SiH adsorbed on C54-TiSi$_{2}$(111) with Si termination | rev-vdW-DF2 | shortest bond from adsorbate Si to surface Si 2.37 Å | shortest bond from adsorbate Si to surface Ti 2.59 Å | Si-H bond length within the adsorbate 1.50 Å
SiFCH$_{3}$ on Si-terminated NbSi$_{2}$(10$\bar{1}$2) | rev-vdW-DF2 | shortest bond from adsorbate Si to surface Si 2.53 Å | shortest bond from adsorbate Si to surface Nb 2.55 Å | C-H bond length within the adsorbate 1.10 Å | C-Si bond length within the adsorbate 1.87 Å | Si-F bond length within the adsorbate 1.63 Å
SiCl2SiCl3 adsorbed on Ni/Si-terminated NiSi(111) precovered with 2.6 Si per nm², 1.16 nm² cell | rev-vdW-DF2 | shortest bond from adsorbate Si to surface Si 2.35 Å | longest Cl-Si bond length within the adsorbate 2.07 Å | Si-Si bond length within the adsorbate 2.35 Å
SiBr$_{2}$I adsorbed on Si-terminated t-MoSi$_{2}$(112) | rev-vdW-DF2 | shortest bond from adsorbate Si to surface Si 2.35 Å | longest Br-Si bond length within the adsorbate 2.25 Å | Si-I bond length within the adsorbate 2.49 Å
SiF on Si-terminated CoSi$_{2}$(111) | rev-vdW-DF2 | shortest bond from adsorbate Si to surface Si 2.46 Å | shortest bond from adsorbate Si to surface Co 2.48 Å | F-Si bond length within the adsorbate 1.62 Å